First-principles data

monoclinic Na₃Ce₂PuS₆ (space group #12) by r²SCAN => magnetic moment 0.0 μB/atom
Tl2MoI6 (space group R-3) by HSE => largest unsigned sphere-projected magnetic moment among molybdenum sites 2.16 μ_B
orthorhombic HgCl₂ (space group #62) by r2SCAN+rVV10 => conduction-band effective mass 0.56 mₑ
La3RhGa3Ge2 (space group P-62m) by r²SCAN => bulk modulus 73 GPa
monoclinic Cs₂HgU₃S₈ (space group #8) by r2SCAN+rVV10 => occupied U 5f band center relative to the Fermi level -1.33 eV, S 3p orbital occupancy per atom 4.5, occupied S 3p band center relative to the Fermi level -2.63 eV
monoclinic Sr₂NiGe₂ (space group #12) by r²SCAN => minimum nickel–germanium bond distance d_min 2.42 Å, minimum strontium–germanium bond distance d_min 3.12 Å
rhombohedral ZrMn₃ (space group #166) by r²SCAN => elastic shear modulus 69.4 GPa, Young's modulus of elasticity 162 GPa, Poisson's ratio 0.16, crystal density 6.63 g cm⁻³, hydrostatic bulk modulus 80.1 GPa, A^U 0.04
monoclinic Sr₃B₆O₁₁F₂ (space group #4) by r2SCAN shifted to the HSE06 gap => principal refractive index at 589 nm (axis inclined 24° to c) 1.59, refractive index n at 35° from [100] (λ = 589 nm) 1.63, index of refraction along b at a wavelength of 589 nm 1.63